Calculated properties

With HSE, we obtain for Pr8Ru4O19 (space group P-4) (remark: 4f levels left out) a calculated band gap of 1.62 eV.

Calculations on AgGeAsO6 (space group No. 149) with HSE yield a calculated band gap of 1.65 eV.

With r²SCAN+U, we obtain for GaSc2Fe3O9 (space group No. 165) a bulk modulus of 189 GPa.

With derived from the RPA on the volume (on r²SCAN's orbitals), we obtain for thorium monocarbide (space group No. 164) a mass of Th per volume by the RPA of 10.09 g/cm³.

Calculations on SnTi3N (space group No. 221) with r²SCAN yield a net moment of 0.58 μB per atom.

With r²SCAN+rVV10, we obtain for B8O3S6 (space group No. 5) a shear modulus of 31 GPa and a Young's modulus of 75 GPa.

Calculations on V5MnN3 (space group No. 8) with r²SCAN yield a net moment of 0.00 μB per atom.

With r²SCAN+rVV10, we obtain for GaPdS3 (space group No. 62) a density of 4.45 g/cm³, an energy above competing phases of 40 meV/atom and a cohesive energy of 3.91 eV/atom.

Calculations on Nb2Ta2TiS8 (space group No. 187) with r²SCAN yield a volume of 18.3 Å³ per atom.

Experiment gives NbC (Fm-3m) a density of 7.78 g/cm³ (theoretical density) and a cohesive energy of 8.33 eV per atom. With r²SCAN, we obtain for rock-salt niobium carbide (space group No. 225) a density of 7.74 g/cm³, an energy above competing phases of 7 meV/atom, a cohesive energy of 7.66 eV/atom and a states at Fermi level of 0.35 per eV per atom.

With GGA-PBEsol, we obtain for the (130) surface of Zr3O (space group Cmc21) a surface energy of 1.88 J/m².

Calculations on Hf2PtS5 (space group No. 6) with r²SCAN+rVV10 yield a volume of 21.4 Å³ per atom.

With r²SCAN+rVV10, we obtain for ZnAg2Sb (space group No. 129) a net moment of 0.00 μB per atom.

With r²SCAN, we obtain for Ba2O(O2) (space group P63/mmc) a net moment of 0.00 μB per atom.

Calculations on MnPdPt (space group Pnma) with r²SCAN yield a volume of 14.8 Å³ per atom.

With r²SCAN, we obtain for Al8IrRh7 (1 1 0) (space group No. 221) a surface energy of 1.99 J/m².

Calculations on YTaF8 (space group I212121) with r²SCAN+rVV10 yield a calculated least direct gap of 5.30 eV.

Calculations on Hf2CoLaN4 (space group No. 164) with r²SCAN yield a density of 9.02 g/cm³, an energy above competing phases of 208 meV/atom, a cohesive energy of 6.41 eV/atom and a states at Fermi level of 0.19 per eV per atom.

With r²SCAN, we obtain for PtCoMn (space group No. 8) a volume of 14.2 Å³ per atom.

With HSE06 under pressure (with r²SCAN+rVV10's cells and pressures), we obtain for InErCs2Br6 (space group No. 15) (remark: 4f levels left out) a least direct HSE06 gap's slope with the logarithm of the volume of 2.44 eV.

With r²SCAN, we obtain for Fe2LaGe2 (space group No. 139) a volume of 18.3 Å³ per atom.

Calculations on TcLiN2 (space group No. 160) with r²SCAN yield a shear modulus of 123 GPa and a Young's modulus of 304 GPa.

Calculations on SnZn3Ti2 (space group No. 139) with r²SCAN yield a largest atomic moment of 0.71 μB, a magnetisation of 0.00 T, a size of the spin polarisation at Fermi level of 0.00 % and a lead of parallel spins over the best other order of -6 meV per magnetic atom.

With r²SCAN+rVV10, we obtain for TlRb2CsAt4 (1 0 3) (space group No. 123) a surface energy of 0.23 J/m².